Calculated properties

When Ag<sub>4</sub>SbSe<sub>5</sub> (I4/m, #87) is calculated with r²SCAN, the shear elastic modulus is 23.6 GPa, the Young's modulus is 63.5 GPa, the Poisson ratio (ν) is 0.35, the density is 7.24 g/cc, the hydrostatic bulk modulus is 67.9 GPa and the universal elastic anisotropy (A<sub>U</sub>) is 0.56.